## trigonal InSiS3 (P-31m, No. 162), neutral sulfur vacancy defect (Vac_S), S-rich
r2SCAN+rVV10 results
formation enthalpy: 2.8 eV

## monoclinic Hg2CdS3 (Cc, No. 9), neutral sulfur vacancy defect (Vac_S), site 4a at 0.38 0.25 0.62, S-rich
r2SCAN+rVV10 results
formation enthalpy: 1.6 eV